Simulation summary

At the r2SCAN+rVV10 level, trigonal ordered Ga0.5Al0.5Se0.5S0.5 (P3m1) shows a monolayer thickness excluding van der Waals radii of 4.67 angstrom, a monolayer strain on release from the crystal of -0.2 %, a center-to-center distance between adjacent layers in the bulk of 7.95 angstrom and a shortest interatomic distance between layers of 3.91 angstrom.

At the r2SCAN+rVV10 level, Ba6Ag2Zn (Fmmm) shows a monolayer thickness excluding van der Waals radii of 3.85 angstrom, a center-to-center distance between adjacent layers in the bulk of 7.57 angstrom and a shortest interatomic distance between layers of 4.74 angstrom.

At the r2SCAN+rVV10 level, triclinic C12H18Cu4I4N4 (P-1) shows a monolayer thickness excluding van der Waals radii of 5.87 angstrom, a center-to-center distance between adjacent layers in the bulk of 6.41 angstrom and a shortest interatomic distance between layers of 2.39 angstrom.

At the r2SCAN+rVV10 level, trigonal Se3SiSn (P-31m) shows a monolayer thickness excluding van der Waals radii of 3.67 angstrom, a monolayer strain on release from the crystal of 0.0 %, a center-to-center distance between adjacent layers in the bulk of 6.76 angstrom and a shortest interatomic distance between layers of 3.76 angstrom.

At the r2SCAN+rVV10 level, monoclinic C16H12CoN2O6 (P21/c) shows a monolayer thickness excluding van der Waals radii of 16.09 angstrom, a center-to-center distance between adjacent layers in the bulk of 15.13 angstrom and a shortest interatomic distance between layers of 2.47 angstrom.

At the r2SCAN+rVV10 level, NaC6O2Br4 (P21/c) shows a monolayer thickness excluding van der Waals radii of 5.48 angstrom, a center-to-center distance between adjacent layers in the bulk of 7.61 angstrom and a shortest interatomic distance between layers of 3.72 angstrom.

According to r2SCAN+rVV10, monoclinic As3GeSi2 (C2/m) has a monolayer thickness excluding van der Waals radii of 4.91 angstrom, a center-to-center distance between adjacent layers in the bulk of 7.01 angstrom and a shortest interatomic distance between layers of 3.64 angstrom.

At the r2SCAN+rVV10 level, rhombohedral NbSSe (R3m) shows a monolayer thickness excluding van der Waals radii of 3.24 angstrom, a monolayer strain on release from the crystal of 0.0 %, a center-to-center distance between adjacent layers in the bulk of 6.32 angstrom and a shortest interatomic distance between layers of 3.65 angstrom.

According to r2SCAN+rVV10, monoclinic AuPtSe4 (C2/m) has a monolayer thickness excluding van der Waals radii of 2.85 angstrom, a monolayer strain on release from the crystal of -2.5 %, a center-to-center distance between adjacent layers in the bulk of 4.89 angstrom and a shortest interatomic distance between layers of 2.87 angstrom.

According to r2SCAN+rVV10, C14H11KO4 (C2/c) has a monolayer thickness excluding van der Waals radii of 14.04 angstrom, a center-to-center distance between adjacent layers in the bulk of 14.53 angstrom and a shortest interatomic distance between layers of 2.32 angstrom.

At the r2SCAN+rVV10 level, orthorhombic Ca2Ni (Pnma) shows a monolayer thickness excluding van der Waals radii of 4.59 angstrom, a center-to-center distance between adjacent layers in the bulk of 7.25 angstrom and a shortest interatomic distance between layers of 3.95 angstrom.

At the r2SCAN+rVV10 level, monoclinic C10H8CoN14 (C2/c) shows a monolayer thickness excluding van der Waals radii of 9.60 angstrom, a center-to-center distance between adjacent layers in the bulk of 6.31 angstrom and a shortest interatomic distance between layers of 2.06 angstrom.

According to r2SCAN+rVV10, SbSe2 (P-3m1) has a monolayer thickness excluding van der Waals radii of 3.31 angstrom, a monolayer strain on release from the crystal of -0.2 %, a center-to-center distance between adjacent layers in the bulk of 6.22 angstrom and a shortest interatomic distance between layers of 3.64 angstrom.

According to r2SCAN+rVV10, rhombohedral SeTe2 (R3m) has a monolayer thickness excluding van der Waals radii of 3.45 angstrom, a monolayer strain on release from the crystal of -0.2 %, a center-to-center distance between adjacent layers in the bulk of 6.49 angstrom and a shortest interatomic distance between layers of 3.82 angstrom.

At the r2SCAN+rVV10 level, monoclinic PtTe6V2 (C2/m) shows a monolayer thickness excluding van der Waals radii of 3.67 angstrom, a center-to-center distance between adjacent layers in the bulk of 6.09 angstrom and a shortest interatomic distance between layers of 3.70 angstrom.

At the r2SCAN+rVV10 level, trigonal Bi3Br7S (P3m1) shows a monolayer thickness excluding van der Waals radii of 3.46 angstrom, a monolayer strain on release from the crystal of 0.0 %, a center-to-center distance between adjacent layers in the bulk of 6.34 angstrom and a shortest interatomic distance between layers of 3.80 angstrom.

At the r2SCAN+rVV10 level, rhombohedral Ge4Sb2Te7 (R-3m) shows a monolayer thickness excluding van der Waals radii of 21.10 angstrom, a monolayer strain on release from the crystal of -0.2 %, a center-to-center distance between adjacent layers in the bulk of 24.11 angstrom and a shortest interatomic distance between layers of 3.90 angstrom.

According to r2SCAN+rVV10, triclinic C24H16Cd2N18 (P-1) has a monolayer thickness excluding van der Waals radii of 11.51 angstrom, a center-to-center distance between adjacent layers in the bulk of 9.35 angstrom and a shortest interatomic distance between layers of 2.27 angstrom.

At the r2SCAN+rVV10 level, ScPS4 (P-1) shows a monolayer thickness excluding van der Waals radii of 4.91 angstrom, a center-to-center distance between adjacent layers in the bulk of 6.66 angstrom and a shortest interatomic distance between layers of 3.52 angstrom.

At the r2SCAN+rVV10 level, C14H14MnN10 (P-1) shows a monolayer thickness excluding van der Waals radii of 9.17 angstrom, a center-to-center distance between adjacent layers in the bulk of 7.97 angstrom and a shortest interatomic distance between layers of 2.35 angstrom.

According to r2SCAN+rVV10, triclinic B2GeO5 (P1) has a monolayer thickness excluding van der Waals radii of 2.16 angstrom, a center-to-center distance between adjacent layers in the bulk of 4.20 angstrom and a shortest interatomic distance between layers of 2.59 angstrom.

According to r2SCAN+rVV10, trigonal Ba2Ni3 (P-3m1) has a monolayer thickness excluding van der Waals radii of 4.82 angstrom, a monolayer strain on release from the crystal of 0.3 %, a center-to-center distance between adjacent layers in the bulk of 9.15 angstrom and a shortest interatomic distance between layers of 4.87 angstrom.

According to r2SCAN+rVV10, monoclinic ordered MnTe1.5Se0.5 (Pm) has a monolayer thickness excluding van der Waals radii of 3.26 angstrom, a center-to-center distance between adjacent layers in the bulk of 5.90 angstrom and a shortest interatomic distance between layers of 3.54 angstrom.

At the r2SCAN+rVV10 level, monoclinic FePS3 (C2/m) shows a monolayer thickness excluding van der Waals radii of 3.18 angstrom, a monolayer strain on release from the crystal of 0.0 %, a center-to-center distance between adjacent layers in the bulk of 6.39 angstrom and a shortest interatomic distance between layers of 3.77 angstrom.

At the r2SCAN+rVV10 level, monoclinic PtS2Se4Ta2 (C2/m) shows a monolayer thickness excluding van der Waals radii of 3.87 angstrom, a center-to-center distance between adjacent layers in the bulk of 6.18 angstrom and a shortest interatomic distance between layers of 3.51 angstrom.

At the r2SCAN+rVV10 level, triclinic C9H6N3O7Tb (P-1) shows a monolayer thickness excluding van der Waals radii of 13.59 angstrom, a center-to-center distance between adjacent layers in the bulk of 9.91 angstrom and a shortest interatomic distance between layers of 1.81 angstrom.

At the r2SCAN+U+rVV10 level, monoclinic CMnO7S (P21/m) shows a monolayer thickness excluding van der Waals radii of 9.74 angstrom, a center-to-center distance between adjacent layers in the bulk of 7.78 angstrom and a shortest interatomic distance between layers of 2.82 angstrom.

According to r2SCAN+rVV10, rhombohedral O6TeTiTl2 (R3) has a monolayer thickness excluding van der Waals radii of 5.23 angstrom, a monolayer strain on release from the crystal of -0.4 %, a center-to-center distance between adjacent layers in the bulk of 7.01 angstrom and a shortest interatomic distance between layers of 3.52 angstrom.

According to r2SCAN+rVV10, orthorhombic C10H8N6Se2Zn (Cmce) has a monolayer thickness excluding van der Waals radii of 8.34 angstrom, a center-to-center distance between adjacent layers in the bulk of 7.83 angstrom and a shortest interatomic distance between layers of 2.94 angstrom.

At the r2SCAN+rVV10 level, CuTe2 (P-3m1) shows a monolayer thickness excluding van der Waals radii of 3.31 angstrom, a monolayer strain on release from the crystal of -10 %, a center-to-center distance between adjacent layers in the bulk of 5.09 angstrom and a shortest interatomic distance between layers of 3.26 angstrom.

At the r2SCAN+rVV10 level, PaHBrCl (R3m) shows a monolayer thickness excluding van der Waals radii of 3.93 angstrom, a monolayer strain on release from the crystal of 0.0 %, a center-to-center distance between adjacent layers in the bulk of 6.95 angstrom and a shortest interatomic distance between layers of 3.75 angstrom.

At the r2SCAN+rVV10 level, AsSeS (C2/m) shows a monolayer thickness excluding van der Waals radii of 2.63 angstrom, a center-to-center distance between adjacent layers in the bulk of 5.31 angstrom and a shortest interatomic distance between layers of 3.24 angstrom.